{"compound": "ZnLiKO2", "space_group": "C2/m", "method": "evGW0", "calculated E_gap [eV]": 5.19}
{"compound": "Ba18Sr35PbO54", "space_group": "P1", "method": "r2SCAN meta-GGA", "calculated E_gap [eV]": 2.59}
{"compound": "TaCd8Hg7Te8Se8", "space_group": "P1", "method": "HSE06 hybrid DFT", "calculated E_gap [eV]": 0.00}
{"compound": "CdCu2SiS4", "space_group": "Pmn2_1", "method": "HSE06+D3", "calculated E_gap [eV]": 2.49, "measured": "band gap = 2.45 eV (orthorhombic)"}